{"formula": "2H-carborundum", "xc": "r²SCAN", "energy relative to the P3m1 structure [meV/atom]": 3.18}